[DFT-r2SCAN] MoPd9Au2 (P4/mmm) (remark: metallic, and in good metals electrons carry most of the heat): bulk over shear modulus = 3.32, longitudinal sound speed = 4.46 km/s, transverse sound speed = 2.07 km/s, mean sound speed = 2.33 km/s, Debye temperature = 279 K, minimum lattice thermal conductivity = 0.77 W/(m K)
[DFT-r2SCAN] Ti2Fe4Al3 (P-3m1) (remark: metallic, and in good metals electrons carry most of the heat): bulk over shear modulus = 1.51, longitudinal sound speed = 7.13 km/s, transverse sound speed = 4.23 km/s, mean sound speed = 4.69 km/s, Debye temperature = 600 K, minimum lattice thermal conductivity = 1.6 W/(m K)
[r²SCAN+rVV10] C6H6OS4 (Cc): bulk over shear modulus = 2.49, longitudinal sound speed = 3.23 km/s, transverse sound speed = 1.65 km/s, mean sound speed = 1.85 km/s, Debye temperature = 237 K, minimum lattice thermal conductivity = 0.67 W/(m K)
[r²SCAN+U] K3Ce(PO4)2 (P21/m): bulk over shear modulus = 2.11, longitudinal sound speed = 5.01 km/s, transverse sound speed = 2.70 km/s, mean sound speed = 3.01 km/s, Debye temperature = 368 K, minimum lattice thermal conductivity = 0.97 W/(m K)
[DFT-r2SCAN] Ru-1212 (Sr2EuCu2RuO8) (P4/mmm): bulk over shear modulus = 2.02, longitudinal sound speed = 6.08 km/s, transverse sound speed = 3.32 km/s, mean sound speed = 3.71 km/s, Debye temperature = 479 K, minimum lattice thermal conductivity = 1.3 W/(m K)
[DFT-r2SCAN] YbPdSn (P-62m) (remark: metallic, and in good metals electrons carry most of the heat): bulk over shear modulus = 2.78, longitudinal sound speed = 3.53 km/s, transverse sound speed = 1.74 km/s, mean sound speed = 1.95 km/s, Debye temperature = 209 K, minimum lattice thermal conductivity = 0.50 W/(m K)
[DFT-r2SCAN] LaFeRhGe2 (I-4m2) (remark: metallic, and in good metals electrons carry most of the heat): bulk over shear modulus = 2.62, longitudinal sound speed = 4.60 km/s, transverse sound speed = 2.31 km/s, mean sound speed = 2.59 km/s, Debye temperature = 292 K, minimum lattice thermal conductivity = 0.73 W/(m K)
[DFT-r2SCAN] Ca5Si4 (C2/m) (remark: metallic, and in good metals electrons carry most of the heat): bulk over shear modulus = 1.40, longitudinal sound speed = 6.39 km/s, transverse sound speed = 3.87 km/s, mean sound speed = 4.27 km/s, Debye temperature = 435 K, minimum lattice thermal conductivity = 0.92 W/(m K)
[DFT-r2SCAN] YbFe6Ga6 (Immm) (remark: metallic, and in good metals electrons carry most of the heat): bulk over shear modulus = 1.67, longitudinal sound speed = 5.15 km/s, transverse sound speed = 2.97 km/s, mean sound speed = 3.30 km/s, Debye temperature = 407 K, minimum lattice thermal conductivity = 1.1 W/(m K)
[DFT-r2SCAN] Sr6Si2O (P21/c): bulk over shear modulus = 1.45, longitudinal sound speed = 3.99 km/s, transverse sound speed = 2.39 km/s, mean sound speed = 2.64 km/s, Debye temperature = 249 K, minimum lattice thermal conductivity = 0.49 W/(m K)
[DFT-r2SCAN] NbW8 (I4/mmm) (remark: metallic, and in good metals electrons carry most of the heat): bulk over shear modulus = 2.06, longitudinal sound speed = 5.27 km/s, transverse sound speed = 2.86 km/s, mean sound speed = 3.19 km/s, Debye temperature = 376 K, minimum lattice thermal conductivity = 0.96 W/(m K)
[DFT-r2SCAN] MnRhS4 (P21/c): bulk over shear modulus = 1.28, longitudinal sound speed = 7.69 km/s, transverse sound speed = 4.76 km/s, mean sound speed = 5.24 km/s, Debye temperature = 645 K, minimum lattice thermal conductivity = 1.6 W/(m K)